Computed values

formula  space group  system  method  remark  result
tetragonal LuSi₂NbO₈  #82  neutral Lu-site vacancy (VLu), supercell of 60 atoms  HSE06 hybrid DFT  -  mean outward relaxation of the nearest neighbours around the defect 0.121 Å; max. displacement of host atoms 0.202 Å
trigonal Ti₃MoAl₂ intermetallic  #164  -  MACE-MPA-0 (machine-learned potential)  -  bulk elastic modulus 145 GPa
Nb5Se4  I4/m  Ni substituting for Nb (7-fold site), 1 in 15  GFN1-xTB (tight binding)  -  electronic density of states near the Fermi level (within about 0.4 eV) 1.606 states/eV per atom
(101̄0) rhombohedral strontium gold silicide SrAu₆Si surface  #166  slab thickness = 7.7 Å  vdW-DF2  doubtful: it includes the strain energy of another functional's geometry  γ_surf 0.5 J/m2
(1 0 1) tetragonal barium silver arsenide Ba₂Ag₆As₅ surface  #139  slab thickness = 8.9 Å  DFT (PBEsol)  -  electronic density of states near the Fermi level (within about 0.2 eV) 0.344 states/eV per atom
CaF2-type platinum dialuminide  -  Bi substituting for Pt (BiPt), 1 out of 16  PET-OMat-S (machine-learned potential)  -  energy of substitution 3.3 eV
Ge7Si5C2  R3m  neutral Si vacancy (next to 4 Ge), 42-atom cell  r2SCAN meta-GGA  -  electronic density of states near the Fermi level (within about 0.4 eV) 0.155 states/eV per atom
wurtzite-stannite Cu2ZnGeS4  Pmn21  Fe substituting for Cu, 1 in 8  r2SCAN meta-GGA  -  energy of substitution 0.6 eV
cubic Ti₂WAl intermetallic  #225  -  optB88-vdW  -  electronic density of states near the Fermi level (within about 0.4 eV) 0.689 states/eV per atom
hexagonal Y₃Pd₂Sn₃ intermetallic  #189  (101̄0) slab, slab thickness = 19.6 Å  vdW-DF2  doubtful  electronic density of states near the Fermi level (within about 0.2 eV) 0.617 states/eV per atom
trigonal In₃Ga₃P₂As₄  #156  neutral In-site vacancy (VIn) (next to 1 As and 3 P), 48-site supercell, all Δμ = 0 relative to the elemental phases  r2SCAN+D3(BJ)-ATM  doubtful  formation enthalpy 4.1 eV
omega-tungsten diboride  -  Au substituting for W (AuW), 1 out of 16  r2SCAN+rVV10  -  energy of substitution 4.0 eV
CsNa2SbSe4  I-42m  P substituting for Se, 1 in 16  r2SCAN meta-GGA  -  net spin magnetic moment per cell 1 μB; highest spin magnetic moment among all atomic sites 0.507 μB
rhombohedral cobalt platinum fluoride CoPtF₆  #148  Cr substituting for Co (CrCo), 1 out of 4  r2SCAN+rVV10  -  calculated largest spacing between adjacent energy levels near the Fermi level 0.481 eV; calculated HOMO-LUMO gap 0.000 eV
rhombohedral PbGe₂Br₆  #166  neutral Br-site vacancy (VBr) (site 1 of 3), 36-site supercell, all Δμ = 0 relative to the elemental phases  SevenNet-l3i5 (machine-learned potential)  doubtful: it includes the strain energy of another functional's geometry  formation enthalpy 2.2 eV
(1 0 1) tetragonal AgBiOSe surface  #129  slab thickness = 7.3 Å  HSE06 hybrid DFT  -  ionization potential (IP) 5.3 eV
orthorhombic strontium magnesium copper arsenide Sr₂MgCu₃As₄  #21  Au substituting for Cu (AuCu) (5-fold site), 1 out of 9  PBEsol+D3(BJ)  doubtful: it includes the strain energy of another functional's geometry  energy of substitution 0.3 eV
(1 0 0) orthorhombic manganese zinc nitride MnZn₂N₃ surface  #36  slab thickness = 9.4 Å  WC  not the ground state  electronic density of states near the Fermi level (within about 0.2 eV) 0.249 states/eV per atom; electron spin polarization in an energy window around EF -13.13 %; highest spin magnetic moment among all atomic sites 1.597 μB
tetragonal Ir₂CoNi intermetallic  #119  (1 0 0) slab, slab thickness = 7.2 Å  r2SCAN meta-GGA  -  magnetic moment 0.8 μB/atom
trigonal tantalum niobium molybdenum carbide TaNb₂MoC₂  #156  Mn substituting for Ta (MnTa), 1 out of 4  SevenNet-0 (machine-learned potential)  -  energy of substitution 1.7 eV
La5Ga2  Ibam  -  DFT (PBEsol)  -  electronic density of states near the Fermi level (within about 0.4 eV) 1.164 states/eV per atom
hexagonal Mg₁₄ZrNi intermetallic  #187  neutral Mg-site vacancy (VMg) (next to 12 Mg), 32-site supercell, all Δμ = 0 relative to the elemental phases  r2SCAN+rVV10+SOC  doubtful: it includes the strain energy of another functional's geometry  formation enthalpy 0.9 eV
Ir2AuSi2  I4/mmm  (101) surface, 6.9 Å film  optB88-vdW  -  electronic density of states near the Fermi level (within about 0.2 eV) 0.399 states/eV per atom
orthorhombic RhAl₃ intermetallic  #62  -  DFT (PBEsol)  -  electronic density of states near the Fermi level (within about 0.4 eV) 0.286 states/eV per atom